DFT results

β-Si₃N₄(0001) surface with 6.0 NH₂ and 6.0 NH groups per nm², surface N atom (bonded to 2 H and 2 Si; donating 2 H bonds to N; 1.4 Å below the adsorbate-free surface's top heavy atom) beside the adsorbed product of the step N-H* + MoF6 → N-MoF5* + HF, coverage 0.67 × 10¹⁴ cm⁻²
functional: r2SCAN on r2SCAN+rVV10 geometries
remark: the product may have lower forms
net Bader charge of the nitrogen atom in the ground state: -1.84 e
net Bader charge of the core-ionized nitrogen atom, core-hole charge included: -1.54 e